Computed values

At the r²SCAN+rVV10 level, a free-standing (-101) film of 12 cation layers cut from monoclinic (P21/c) HfO2 (bare) (remark: not checked against measurements) shows a vertical distance from cation layer 1 to cation layer 2, counted from the surface and averaged over the upper and lower faces of 1.792 Å, a vertical distance from cation layer 2 to cation layer 3, counted from the surface and averaged over the upper and lower faces of 1.954 Å, a vertical distance from cation layer 3 to cation layer 4, counted from the surface and averaged over the upper and lower faces of 1.987 Å, a vertical distance from cation layer 4 to cation layer 5, counted from the surface and averaged over the upper and lower faces of 1.958 Å, a vertical distance from cation layer 5 to cation layer 6, counted from the surface and averaged over the upper and lower faces of 1.967 Å and a vertical distance from cation layer 6 to cation layer 7, counted from the surface and averaged over the upper and lower faces of 1.971 Å. According to r²SCAN+rVV10, a Pca2_1 Hf0.5Zr0.5O2 (001) slab in vacuum (6 cation layers) (P ∥ c, alternating Hf/Zr planes, 4 H2O(ads) per face and 1 H⁺ moved (P+ face → P− face) per 26 Å²) (remark: not checked against measurements) has a d_1,2 (cation layers numbered from the P+ surface) of 2.523 Å, a d_2,3 (cation layers numbered from the P+ surface) of 2.518 Å, a d_3,4 (cation layers numbered from the P+ surface) of 2.524 Å, a d_4,5 (cation layers numbered from the P+ surface) of 2.532 Å and a d_5,6 (cation layers numbered from the P+ surface) of 2.510 Å. According to r²SCAN+rVV10, an unsupported (110) nanosheet comprising 8 cationic layers of t-ZrO2 (P42/nmc) (planes indexed in a 3.6 Å × 3.6 Å × 5.2 Å cell, no surface passivation, after in-plane cell relaxation, using pre-relaxation areas) (remark: not checked against measurements) has a vertical distance from cation layer 1 to cation layer 2, counted from the surface and averaged over the upper and lower faces of 2.635 Å, a vertical distance from cation layer 2 to cation layer 3, counted from the surface and averaged over the upper and lower faces of 2.591 Å, a vertical distance from cation layer 3 to cation layer 4, counted from the surface and averaged over the upper and lower faces of 2.570 Å and a vertical distance from cation layer 4 to cation layer 5, counted from the surface and averaged over the upper and lower faces of 2.565 Å.